DFT results

Task: estimate the r2SCAN on r2SCAN+rVV10 geometries result for an I atom (bonded to Hf, and to Zr of the surface; I-Hf 2.93 Å, I-surface Zr 3.20 Å) of intact adsorbed HfI4 on bare monoclinic ZrO2(-111) (coverage 0.75 per nm²).
Answer: Bader charge of I (ground state) -0.60 e, Bader charge of I (with the core hole, counting its charge) 0.07 e and adsorbate's gain of Bader electrons with the core hole (which overstates the charge transfer) 0.22

Task: estimate the r2SCAN+rVV10 result for the SnSSe-on-HfSe2 bilayer, AbC BcA stacked, with the SnSSe layer ordered S-Sn-Se upward (registry given bottom first, anions in caps, strained to a shared lattice constant a) (remark: not checked against measurements).
Answer: valence band maximum relative to the vacuum above (at Γ) -5.668 eV, share of the valence band maximum on layer 1 from the bottom 100 %, share of the valence band maximum on layer 2 from the bottom 0.00 %, conduction band minimum relative to the vacuum above (at M) -5.129 eV, share of the conduction band minimum on layer 1 from the bottom 8 % and share of the conduction band minimum on layer 2 from the bottom 92 %